Computed values

reaction SiCl4* → SiCl3* + Cl* on Si-terminated PtSi(011) (axes b < a < c) precovered with 3.8 PF3 per nm², 1.58 nm² cell / rev-vdW-DF2 (remark: the layer has a lower arrangement that the search missed; the barrier may be too high, as the path starts above the reactants' lowest state; the surface itself rearranges; the layer rearranges into a higher form than its reference, and a lower one may exist) / Si-Cl separation at the saddle point for the dissociating bond 2.12 Å / magnitude of the TS imaginary frequency with the slab atoms held fixed 65 cm-1 / total net Bader charge of the adsorbed species in the TS geometry -0.27 e / change in forward activation energy on including zero-point energy -0.02 eV
the reaction Si2Cl6* → SiCl2SiCl3* + Cl* on Co/Si-terminated CoSi(100) precovered with 6.8 Cl per nm², 1.17 nm² cell / rev-vdW-DF2 / Si-Cl separation at the saddle point for the dissociating bond 2.37 Å / magnitude of the TS imaginary frequency with the slab atoms held fixed 23 cm-1 / total net Bader charge of the adsorbed species in the TS geometry -0.36 e / change in forward activation energy on including zero-point energy -0.01 eV